Co$_{2}$AgAl (11-20) surface (space group P-6m2, No. 187), 5.3 Å thick film
functional: HSE06
electron work function: 4.16 eV

RuAl8, (100) film, about 13 Å thick ({110} on the underlying cubic axes), with Ti for the outermost Al
functional: HISS
remark: doubtful
electron work function: 3.43 eV

IrB, (11-20) film, about 14 Å thick, with Ni for the outermost Ir
functional: PBEsol
electron work function: 5.22 eV

CV$_{2}$, (110)-oriented slab, ≈7 Å thick, V → Ti substitution at the outermost V sites
functional: TASK
electron work function: 2.09 eV

BaCu2Al, (11-20) film, about 13 Å thick (on the ordered crystal's own axes), with Ca for the outermost Ba
functional: WC
electron work function: 3.48 eV

HfZrRuRh (space group F-43m), (110) surface, 6.9 Å film
functional: HISS+SOC
electron work function: 4.31 eV

BaAg$_{3}$In, (100)-oriented slab, ≈8-Å-thick layer
functional: LDA
electron work function: 3.84 eV

Ti2Sn (space group Cmcm), (001) surface, 4.4 Å film
functional: HSE06
electron work function: 4.08 eV

Zr$_{3}$Ta$_{2}$C$_{5}$ (100) surface (space group C2/m, No. 12), 4.7 Å thick film
functional: TM
electron work function: 4.73 eV

Rh$_{4}$InSn$_{6}$ (001) surface (space group I-42m, No. 121), 9.7 Å thick film
functional: PBEsol
electron work function: 4.63 eV

LaAuInGa$_{2}$ (100) surface (space group Imm2, No. 44), 8.7 Å thick film
functional: N12
electron work function: 3.68 eV

CaNiSb$_{2}$ (100) surface (space group P4/nmm, No. 129), 6.5 Å thick film
functional: r2SCAN
electron work function: 3.80 eV

Fe$_{2}$TlS$_{2}$ (100) surface (space group I4/mmm, No. 139), 5.4 Å thick film
functional: BEEF-vdW
remark: doubtful
electron work function: 4.28 eV

Ti$_{6}$In$_{2}$O (10-10) surface (space group P-3m1, No. 164), 20.3 Å thick film
functional: LDA
electron work function: 4.32 eV

HfSHBr, In substituting for Hf in a sheet, 1 in 9
functional: TASK
remark: doubtful
electron work function: 6.75 eV

niobium digermanide (0001) surface (space group P6$_{4}$22, No. 181), 9.0 Å thick film
functional: PBEsol
electron work function: 4.26 eV

SrMg$_{2}$Ag$_{4}$, (100)-oriented slab, slab thickness of about 11 Å, surface indexed in the ordered cell
functional: r2SCAN
electron work function: 3.93 eV

Pd$_{4}$Ag (001) surface (space group Immm, No. 71), 6.9 Å thick film
functional: PBEsol
electron work function: 5.01 eV

Sc$_{8}$C$_{2}$N$_{3}$ (110) surface (space group C2/m, No. 12), 16.6 Å thick film
functional: LDA
electron work function: 2.25 eV

Co5Ge3 (space group P63/mcm), (10-11) surface, 3.7 Å film
functional: HSE06
electron work function: 4.50 eV

tantalum disulfide, S-site As (As$_{S}$) in a sheet, 1 out of 24
functional: optPBE-vdW
electron work function: 5.32 eV

NiAl$_{2}$ (100) surface (space group Immm, No. 71), 7.8 Å thick film
functional: TM
electron work function: 4.63 eV

RhCo$_{5}$Ni$_{2}$ (100) surface (space group Pmmn, No. 59), 8.1 Å thick film
functional: r2SCAN
electron work function: 4.89 eV

CaPdBi, (110)-oriented slab, ≈7 Å thick, Ca → Y substitution at the outermost Ca sites
functional: HSE06
electron work function: 4.17 eV